[rev-vdW-DF2] elementary step BHF* + * → BH* + F* on Ir(100): B-F bond length in the transition state (breaking bond) = 2.05 Å, imaginary frequency of the transition state (magnitude, rigid slab) = 247 1/cm, transition-state net Bader charge of the adsorbate = -0.19 e, ΔZPE‡ (forward) = -0.02 eV